First-principles data

1. rhombohedral HfZrCSe in R3m, -2.4% biaxial strain in the (0001) plane: PBEsol cell volume per atom 15 Å³/atom
2. tetragonal ordered W0.5Mo0.5O3 in P4/n: PET-MAD-S 1.6 (machine-learned potential) (remark: without LO-TO splitting) highest Γ-point phonon frequency 1011 cm^-1